{"compound": "single Ru adatom per surface supercell on Al-terminated θ-phase CuAl₂(110)", "system": "cut with its top layer 1.35 Å above the next (Al) layer, termination variant 1, 163 Å² surface cell", "method": "DFT (r2SCAN)", "mean Al-Ru bond length at the interface with the substrate, added-atom bonds only [Å]": 2.56, "mean Cu-Ru bond length at the interface with the substrate, added-atom bonds only [Å]": 2.99}